Computed values

formula, space group, case, method, remark, true stress in compression at 14% strain [GPa], true stress in compression at 16% strain [GPa], true stress in compression at 18% strain [GPa], true stress in compression at 19% strain [GPa], true stress in compression at 19.5% strain [GPa], true stress in compression at 20% strain [GPa]
GeTe, "R3m, no. 160", "polar rhombohedral structure, in compression along [2-1-10], other stresses relaxed", RPBE, past the first instability in r2SCAN, 7.77, 10.1, 12.2, 12.7, 12.6, 10.7